Task: estimate the r2SCAN+SOC result for the neutral Pt vacancy (site 1 of 3) in CaGa₃Pt₄Sr₂ (space group P-4m2) (30-atom host supercell).
Answer: DOS within ~0.4 eV of EF 0.456 states/eV per atom

Q: What does OFR2 give for a Ga substitutional on Al in AlMgZr₆ (space group P4/mmm) (substitution level 1/4)?
A: The DOS within ~0.4 eV of EF is 0.954 states/eV per atom.

Q: What does r2SCAN+SOC give for a neutral native Sr interstitial in Hf₃N₄Sr (space group P6₃/mmc) (48-atom host supercell)?
A: The DOS within ~0.4 eV of EF is 0.214 states/eV per atom.

Task: estimate the HSE result for SnSbTe3 (space group P21/m).
Answer: DOS within ~0.4 eV of EF 0.359 states/eV per atom

Q: What does r2SCAN+SOC give for a Sc substitutional on Ti in Mo₄Ti (space group R-3m) (substitution level 1/7)?
A: The DOS within ~0.4 eV of EF is 0.587 states/eV per atom.

Task: estimate the GGA-PBEsol result for a Ru substitutional on Mn in C38-type manganese aluminum germanide (substitution level 1/8).
Answer: DOS within ~0.4 eV of EF 0.525 states/eV per atom, spin polarisation near the Fermi level -40.70 %, net spin magnetization integrated over the cell 12.3 μB and maximum spin magnetic moment on a single atom 1.906 μB

Task: estimate the HSE result for the neutral La vacancy in Al₃Ge₂La₃Rh (space group P31m) (27-atom host supercell).
Answer: DOS within ~0.4 eV of EF 0.288 states/eV per atom

Q: What does HSE give for the neutral Ge vacancy (4-fold site) in Ge₃Pt₄SiY₂ (space group P-4m2) (30-atom host supercell)?
A: The DOS within ~0.4 eV of EF is 0.387 states/eV per atom.